First-principles data

formula  case  theory  remark  a_iso(⁶⁷Zn) [MHz]  ⁶⁷Zn dipolar hyperfine coupling T (A∥ = a_iso + 2T) [MHz]
wurtzite ZnO  vacancy–gallium defect pair (V_{Zn}–Ga_{Zn}), charge +1, spin 1, about Cs symmetry, nucleus: Zn with 4 O at 1.94 to 2.00 Å, 2.0 Å from the atom with the most spin, mean of 2 alike, the higher in isotropic coupling's size of 2 such  HSE06  the isotropic part lacks core polarization  -9.90  -0.97